Calculated properties

Formula, Case, Theory, Remark, "Al 2p3/2 core ionization energy (relative to the vacuum level of the surface with no adsorbate, calibrated using one experimental peak) [eV]"
clean α-Al2O3(0001), "surface Al atom (bonded to 5 O; 1.5 Å below the adsorbate-free surface's top heavy atom) beside reacted SiMe3(OH) (split into C2H7OSi (on Al and O) and CH3 (on Al)), adsorbed at an areal density of 0.73/nm²", HSE06 ΔSCF on r²SCAN+rVV10 geometries, "its lab check passed, but had no case like this; its calibration, in a metal, may not carry over; other products may be lower", 78.84